DFT results

crystal & space group & functional & N(E$_{F}$) including spin-orbit coupling [per eV per atom] \\
\hline
Cs$_{3}$LiPu$_{2}$Br$_{9}$ & P-3m1 & r²SCAN+rVV10 & 0.48 \\